Simulation summary

| Formula | System | Method | Si–Ge distance to the leaving group [Å] | Modulus of the imaginary frequency ωi [cm⁻¹] | Incipient Si–O bond length [Å] | ∠(forming bond, bond to LG) [deg] |
|---|---|---|---|---|---|---|
| the first transition state in the aqueous cleavage of the Si-Ge bond of Si(OH)-Ge at a corner of a ten-atom cage cut from silicon and capped with H, as on a (111) face, with Si elsewhere (a cluster model of SiGe) by OH⁻ | 3 further explicit waters, etchant at 1 mol/L, direct path with no adduct; at this point: Si-O forms, Si-Ge breaks and H transfer | B3LYP-D4/C-PCM | 2.446 | 159 | 2.479 | 172 |